First-principles data

According to hybrid DFT (HSE06), a neutral Ni vacancy in TaNiGe in #189 (27-atom supercell) has a mean density of states in a window of roughly ±0.4 eV centred on EF of 0.383 states/eV per atom.
According to DFT (PBEsol), substitutional W on the Sc site (5-fold site) in Sc8Ru2Al in #8 (1 out of 24) has a mean density of states in a window of roughly ±0.4 eV centred on EF of 0.854 states/eV per atom.
At the hybrid DFT (HSE06) level, substitutional Mo on the Nb site (next to 4 Ge, 4 Nb, 4 Ni and 1 Si) in Nb2Ni2GeSi in #99 (1 out of 8) shows a mean density of states in a window of roughly ±0.4 eV centred on EF of 0.519 states/eV per atom.
According to r²SCAN+D3(BJ), substitutional Ta on the Ti site in L12 TiPd3 (1 out of 8) (remark: doubtful) has a mean density of states in a window of roughly ±0.4 eV centred on EF of 0.972 states/eV per atom.
At the DFT (r2SCAN) level, a neutral Pd-on-Ag antisite in Zr4PdAg in #123 (24-atom supercell) shows a mean density of states in a window of roughly ±0.4 eV centred on EF of 0.616 states/eV per atom.
At the r²SCAN+D3(BJ)-ATM level, rock-salt zirconium monoarsenide shows a mean density of states in a window of roughly ±0.4 eV centred on EF of 0.505 states/eV per atom.
At the hybrid DFT (HSE06) level, a neutral Y interstitial in Y4FeGa12 in Im-3m (34-atom cell) shows a mean density of states in a window of roughly ±0.4 eV centred on EF of 0.295 states/eV per atom, an electron spin polarization in an energy window around EF of -7.98 % and a largest single-site spin moment (m_max) of 2.569 μ_B.
At the r²SCAN+SOC level, SrAuZn2Ga in #107 shows a mean density of states in a window of roughly ±0.4 eV centred on EF of 0.433 states/eV per atom.
According to hybrid DFT (HSE06), substitutional As on the Si site (site 3 of 5) in VCoNi3Si7 in #38 (1 out of 14) has a mean density of states in a window of roughly ±0.4 eV centred on EF of 0.304 states/eV per atom.
According to SG4, Sr2PtNi3Ge4 in #21 has a mean density of states in a window of roughly ±0.4 eV centred on EF of 0.568 states/eV per atom.
According to v2-sregTM, a neutral Al vacancy in CaAu8Al4 in #12 (26-atom supercell) has a mean density of states in a window of roughly ±0.4 eV centred on EF of 0.347 states/eV per atom.
At the DFT (r2SCAN) level, Ti8Nb2CrSb5 in #5 shows a mean density of states in a window of roughly ±0.4 eV centred on EF of 0.800 states/eV per atom.